Computed values

Crystal, Symmetry, Method, Result
matlockite-type neodymium oxychloride, -, r2SCAN, "Nd 5d orbital occupancy per atom 1.2; neodymium 5d band centre (filled states only, valence band top at zero) -1.97 eV; O 2p orbital occupancy per atom 4.8; oxygen 2p band centre (filled states only, valence band top at zero) -1.14 eV; Cl 3p orbital occupancy per atom 5.5; chlorine 3p band centre (filled states only, valence band top at zero) -1.97 eV"
cobaltkieserite (CoSO₄·H₂O), -, r2SCAN+U, "Co 3d orbital occupancy per atom 7.2; cobalt 3d band centre (filled states only, valence band top at zero) -2.23 eV; H 1s orbital occupancy per atom 0.4; hydrogen 1s band centre (filled states only, valence band top at zero) -8.07 eV; S 3p orbital occupancy per atom 1.2; sulfur 3p band centre (filled states only, valence band top at zero) -6.78 eV"
Ga₂InAu, "P2₁/m, #11", r2SCAN, Ga 4s orbital occupancy per atom 1.2; Ga 4s-band center vs. E_F (occupied states) -5.94 eV; Ga 4p orbital occupancy per atom 2.0; Ga 4p-band center vs. E_F (occupied states) -3.86 eV
AgSb2Te3, Immm, r2SCAN+rVV10, Te 5s orbital occupancy per atom 1.9; Te 5s-band center vs. E_F (occupied states) -11.88 eV; Te 5p orbital occupancy per atom 4.3; Te 5p-band center vs. E_F (occupied states) -3.53 eV
C₄H₆BF₄LiO₂, "P2₁2₁2₁, #19", r2SCAN+rVV10, "H 1s orbital occupancy per atom 0.7; hydrogen 1s band centre (filled states only, valence band top at zero) -4.09 eV; B 2p orbital occupancy per atom 0.8; boron 2p band centre (filled states only, valence band top at zero) -6.22 eV; C 2p orbital occupancy per atom 2.7; carbon 2p band centre (filled states only, valence band top at zero) -3.77 eV"
AuPtCa₄, "C2/c, #15", r2SCAN, Pt 5d orbital occupancy per atom 9.5; Pt 5d-band center vs. E_F (occupied states) -3.20 eV; Au 5d orbital occupancy per atom 9.9; Au 5d-band center vs. E_F (occupied states) -4.82 eV
LiBi(BO3)2, R-3, r2SCAN, "O 2p orbital occupancy per atom 4.9; oxygen 2p band centre (filled states only, valence band top at zero) -2.57 eV"
Ag₇La₃Si₄, "C2/m, #12", r2SCAN, La 5d orbital occupancy per atom 2.3; La 5d-band center vs. E_F (occupied states) -2.52 eV; La 4f orbital occupancy per atom 0.2; La 4f-band center vs. E_F (occupied states) -1.91 eV; Ag 4d orbital occupancy per atom 9.7; Ag 4d-band center vs. E_F (occupied states) -5.15 eV